Calculated properties

trigonal Li3CrF6 (P-31m) was studied in r2SCAN+U, where its crystal density equals 2.74 g cm⁻³ and its E_hull (compound itself excluded from the hull) equals 92 meV per atom.